DFT results

According to HSE12, FeNiGe (P-62m) has a net moment of 0.98 μB per atom.

At the TPSS level, Pt2Co5Al7 (P2/m) shows a net moment of 0.19 μB per atom.